First-principles data

At the HSE level, TaRu5Al4 (P4/mmm, #123) shows a DOS within ~0.4 eV of EF of 0.386 states/eV per atom.
At the optB88-vdW level, TaSn2 (P3112, #151) shows a DOS within ~0.4 eV of EF of 0.432 states/eV per atom.
According to r²SCAN, a neutral C vacancy (next to 6 Zr) in Hf2Zr3C2N3 (Cm) (30-atom cell) has a DOS within ~0.4 eV of EF of 0.280 states/eV per atom.
At the GGA-PBEsol level, the neutral Sn vacancy in Ta3V4Sn (P4/mmm, #123) (periodic cell with 32 atoms) shows a DOS within ~0.4 eV of EF of 1.246 states/eV per atom.
According to r²SCAN, MnPd9Ga2 (P4/mmm, #123) (remark: not the ground state) has a DOS within ~0.4 eV of EF of 0.734 states/eV per atom, a spin polarization around the Fermi energy of -1.44 % and a highest spin moment of any atom of 4.188 μB.
At the LDA level, BaZnIn4 (Cmcm) (remark: doubtful) shows a DOS within ~0.4 eV of EF of 0.372 states/eV per atom.
According to GGA-PBEsol, a Mg-on-Ti substitution in L12 TiAl3 (Pm-3m, #221) (1 out of 8) has a DOS within ~0.4 eV of EF of 0.538 states/eV per atom.
According to r²SCAN, BaCuGe3 (Fmm2, #42) has a DOS within ~0.4 eV of EF of 0.230 states/eV per atom, a polycrystalline shear modulus in the Voigt-Reuss-Hill approximation of 40.94 GPa, an E_VRH of 101.8 GPa, a ν (Hill average) of 0.243, a longitudinal acoustic velocity (polycrystalline average) of 4.289 km s⁻¹ and a polycrystalline transverse sound velocity of 2.498 km s⁻¹.
At the r²SCAN level, LaSc2O4 (Fd-3m, #227) shows a DOS within ~0.4 eV of EF of 0.393 states/eV per atom.
At the LDA level, In substituting for Ti in TiPtS4 (P-3m1) (1 in 4) shows a DOS within ~0.4 eV of EF of 0.221 states/eV per atom.
At the r²SCAN level, a Ca-on-Sr substitution (site 1 of 2) in Sr8Sb5Te (I-4, #82) (1 out of 16) shows a DOS within ~0.4 eV of EF of 0.558 states/eV per atom.
At the optPBE-vdW level, PdPt7Sn (Imm2, #44) shows a DOS within ~0.4 eV of EF of 1.039 states/eV per atom and a mixing energy relative to Pd8Sn and Pt8Sn in the I4/mmm structure of -0.797 meV/atom.
According to HSEsol, an Al-on-Si substitution in Hf2IrSi2 (C2/m, #12) (1 out of 12) has a DOS within ~0.4 eV of EF of 0.252 states/eV per atom.
At the r²SCAN level, Ag7Au2Cu (Pm, #6) shows a DOS within ~0.4 eV of EF of 0.246 states/eV per atom.
At the HSEsol level, an Au-on-Ni substitution in HfPt2Ni (P4/mmm, #123) (Au doping level: 25%) shows a DOS within ~0.4 eV of EF of 0.356 states/eV per atom.
According to HSE, Zr2Ti5N7 (R-3m, #166) has a DOS within ~0.4 eV of EF of 0.316 states/eV per atom.
At the HSE level, In3N2P (P3m1, #156) shows a DOS within ~0.4 eV of EF of 0.050 states/eV per atom.
At the WC level, a neutral Hf vacancy in SrHfB2C2 (P-3m1) (24-atom cell) shows a DOS within ~0.4 eV of EF of 0.194 states/eV per atom.
At the LDA level, the neutral Cu vacancy (next to 2 Ag, 8 Cu and 2 Ir) in IrAgCu6 (P4/mmm, #123) (periodic cell with 32 atoms) shows a DOS within ~0.4 eV of EF of 0.608 states/eV per atom.
According to optPBE-vdW, CoRh2S4 (Fd-3m, #227) has a DOS within ~0.4 eV of EF of 0.592 states/eV per atom.
At the HSE level, RuRhCo (P3m1) shows a DOS within ~0.4 eV of EF of 0.727 states/eV per atom, a spin polarization around the Fermi energy of -10.30 % and a highest spin moment of any atom of 2.223 μB.
According to r²SCAN, Ti4CoPd (P4/mmm, #123) has a DOS within ~0.4 eV of EF of 0.729 states/eV per atom, a spin polarization around the Fermi energy of 5.30 % and a highest spin moment of any atom of 1.244 μB.
According to HSE, a neutral Pt vacancy in RhPt2B (Pmmn) (32-atom cell) has a DOS within ~0.4 eV of EF of 0.475 states/eV per atom.
According to GGA-PBEsol, Ti9Fe2Au16 (C2/m, #12) (long dopant–dopant distance) has a DOS within ~0.4 eV of EF of 0.469 states/eV per atom and a pair binding energy (negative = bound) of 0.420 eV.